Computed values

We ran DFT-PBEsol on ScInN₂ (scandium indium nitride) in R3̄m (+1.6% (0001) biaxial strain) and found that its calculated band gap is 1.90 eV.

We ran AM05 on Ta₅As₄ (tantalum arsenide) in I4/m and found that its calculated band gap is 0.00 eV.